First-principles data

At the TASK on r2SCAN geometries level, Mn-doped β-Ga2O3 (C2/m, 8.33% of Ga sites substituted, 3.2×10²¹ cm⁻³) (neutral impurity under periodic boundary conditions, site surrounded by 6 O, site-symmetry group m (Cs), cell held at the undoped r2SCAN lattice, without spin-orbit coupling) (remark: not checked against measurements; another form is close in energy, and other methods may prefer it) shows a calculated average energy of the lowest in-gap majority-spin Mn d state, referenced to the valence band maximum of 1.68 eV, a calculated bottom of the lowest majority-spin Mn d level in the gap (above the valence band edge) of 1.50 eV, a calculated upper edge of the lowest majority-spin Mn d gap state, relative to the VBM of 1.86 eV, a fractional occupation of the lowest majority-channel Mn d level in the gap of 100 % and a share on Mn of the lowest majority-spin Mn d level in the gap of 56 %.
According to r2SCAN+rVV10, the removal of one surface atom as Ge(g) on Ge(110)–H (one H per surface Ge) after uptake of 4.4 O per nm² (1.36 nm² supercell) (remark: not checked against measurements; an upper bound) has a ΔE_rem (minimum over sites found, any ligands supplied by the surface) of 6.76 eV.
At the hybrid DFT (HSE06) level, interstitial H near the pseudomorphic In0.5Ga0.5As/InP(001) interface (d = 8.9 Å from interface 1 into In0.5Ga0.5As, 1 As bond(s) for q = +1, 1 Ga bond(s) for q = -1) (remark: one site in one model; one charge is only metastable; this method missed its lab check) shows a thermodynamic charge transition level ε(+1/-1) referenced to the InP valence band maximum of 1.22 eV and an Ec − E(+1/-1), InP of 0.10 eV.
According to DFT (r2SCAN), F on C's site next to Mg on Si's site in 4H-SiC (P63mc) (4H polytype, charge +1, Cs symmetry, atom: the defect's F, with 3 Si and 1 Mg as neighbours) (remark: may depend on the cell's size and k-points) has an Einstein wavenumber ν̃_E in the stiffest direction with the remaining atoms held fixed of 331 cm^-1, an Einstein wavenumber along the intermediate principal axis (all other atoms fixed) of 242 cm^-1 and a lowest principal Einstein frequency of the atom with the rest of the lattice held fixed of 209 cm^-1.